First-principles data

rMS-RPBEl gives hexagonal CuCaAs (space group P6$_3$/mmc) a formation energy from the elements of -0.80 eV/atom.